Simulation summary

compound; symmetry; system; functional; d_min(Br-Ti) [Å]; d_min(Br-Si) [Å]; distance from Br to the nearest ideal Si lattice site (vacant) [Å]
Ti5Si3; P63/mcm; Br trapped at a vacancy of Si, Br next to 9 Ti and 2 Si; r²SCAN; 2.58; 3.15; 0.09